DFT results

Compound & Case & Functional & Remark & Energy barrier for migration along [-101] of the pair formed by Pt on a Cu site and a Cu vacancy [eV] & Energy barrier for migration along [1-21] of the pair formed by Pt on a Cu site and a Cu vacancy [eV] \\
\hline
Pt diffusion along the coincidence interface of Cu(111) with Si-terminated 3C-SiC(111) & matched at 13:9 surface cells, rotated by 13.9°, SiC strained by -1.4% and -1.4% & PBEsol & the same calculation in r2SCAN missed its lab check; an idealized interface & 1.11 & 1.11 \\
Pt diffusion along the coincidence interface of Cu(111) with Ti-terminated TiN(111) & matched at 4:3 surface cells, rotated by 30°, TiN strained by -2.4% and -2.4% & RPBE & the same calculation in r2SCAN missed its lab check; an idealized interface & 0.63 & 0.63 \\